Calculated properties

RPBE gives Ar diffusion along the Rh(111)/Al-terminated α-Al₂O₃(0001) coincidence interface (near-coincidence 3:1 cell, rotated through 30°, Al₂O₃ layer under -2.2% and -2.2% in-plane strain) (remark: the same calculation in r2SCAN missed its lab check; an idealized interface; the cell's two interfaces act on each other across the thin layer) a migration barrier of the pair of substitutional Ar and a vacancy on Rh sites (along [-101]) of 2.07 eV and a migration barrier of the pair of substitutional Ar and a vacancy on Rh sites (along [1-21]) of 2.07 eV. PBEsol gives Ar diffusion along the Σ5 (310)[001] symmetric tilt grain boundary in fcc Rh (remark: the same calculation in r2SCAN missed its lab check) a migration barrier of the pair of substitutional Ar and a vacancy on Rh sites (along [001]) of 2.04 eV, a migration barrier of the pair of substitutional Ar and a vacancy on Rh sites (along [1-30]) of 2.27 eV and a migration barrier of the Ar interstitial or interstitialcy (along [1-30]) of 1.55 eV.